MnCo in Pnma was studied in MACE-MPA-0 (machine-learned potential), where its formation energy per atom equals 0.00 eV per atom.
H₂CdF₄ in C2/m, no. 12 was studied in GGA-PBEsol, where its smallest first-neighbour distance of cadmium equals 2.335 Å and its distance from Cd to its farthest first-shell neighbor equals 2.337 Å.
Ni2Cu in P-3m1 (+1.5% biaxial strain in the (0001) plane) was studied in r2SCAN-L, where its density of states N(E) averaged over approximately E_F ± 0.2 eV equals 1.258 states/eV per atom, its average electron speed at the Fermi level equals 2.648 10⁵ m/s, its spin polarization ratio near the Fermi energy equals -71.33 %, its max. atomic spin moment m_s equals 0.568 μB, its energy difference ΔE with respect to the unstrained lattice equals 5.501 meV atom⁻¹ and its mean biaxial stress (tension positive) equals 5.076 GPa.
Within r2SCAN meta-GGA, RuNi2AgCu4 in R-3m is found to have a density of states N(E) averaged over approximately E_F ± 0.2 eV of 0.644 states/eV per atom, a spin polarization ratio near the Fermi energy of -59.96 % and a max. atomic spin moment m_s of 1.380 μB.